First-principles data

| Crystal | System | Functional | Remark | Result |
|---|---|---|---|---|
| HF2⁻-mediated In–O bond cleavage in the In(OH)2(H2O)-OSi(OH)3 cluster model of indium silicate in aqueous solution | explicit solvation by 3 extra H2O, etchant conc. 1 M, alternate mechanism to the lowest found, via initial addition of the new ligand to the metal | ωB97M-V/C-PCM//B3LYP-D4 | this method missed its lab check; the metal has fewer neighbors than in many solids, so may react far more easily than its film; the metal may hold too few waters; ωB97M-V's barriers on metals are below measured ones; forms with a further bridge, which can be much lower, were left out | Gibbs free energy barrier at 25 °C (largest rise from the reactants or any preceding minimum) 34.0 kJ/mol |
| aqueous acid attack by H3O⁺ on cluster-modeled CdSe (Cd(OH)(H2O)2-SeH) with hydrolytic Cd-Se bond rupture | extra explicit H2O: 3, etchant: 1 mol/L, reaction type: hydrolysis | ωB97M-V/C-PCM//B3LYP-D4 | this method missed its lab check; a structure keeps a stray imaginary mode; the metal has fewer neighbors than in many solids, so may react far more easily than its film; the metal may hold too few waters; ωB97M-V's barriers on metals are below measured ones | Gibbs free energy barrier at 25 °C (largest rise from the reactants or any preceding minimum) 53.9 kJ/mol; log10 of the Eyring rate constant per bond (s⁻¹) at 25 °C and 1 M etchant 3.4 |
| H3PO4-assisted hydrolysis of the Si–N bond in the SiCN cluster model Si(NH2)3-NHSi(CH3)3 in aqueous solution | extra explicit waters: 3, etchant: 1 M, mechanism: associative | ωB97M-V/SMD//B3LYP-D4 | this method missed its lab check; probably overstates the barrier, as another protonated group would leave first; another of the molecules may react from a side branch more easily; rough, as its top isn't a saddle; ωB97M-V's Si-N barriers are far below those from measured etch rates | Gibbs free energy of activation ΔG‡ at 25 °C for the greatest climb from the reactants or any previously reached minimum (whether or not on the path) 40.5 kJ/mol; log10 of the Eyring rate constant per bond (s⁻¹) at 25 °C and 1 M etchant 5.7 |
| breaking of the W-O bond in a cluster model of WO3, WO2(OH)-OWO2OH, on reaction with HF2⁻ in the aqueous phase | explicit solvation by 3 extra H2O, etchant conc. 1 M, alternate mechanism to the lowest found, via initial addition of the new ligand to the metal | r²SCAN-D4/SMD//B3LYP-D4 | this method missed its lab check; the metal has fewer neighbors than in many solids, so may react far more easily than its film; the metal may hold too few waters; ωB97M-V's barriers on metals are below measured ones; forms with a further bridge, which can be much lower, were left out | Gibbs free energy barrier at 25 °C (largest rise from the reactants or any preceding minimum) 56.6 kJ/mol |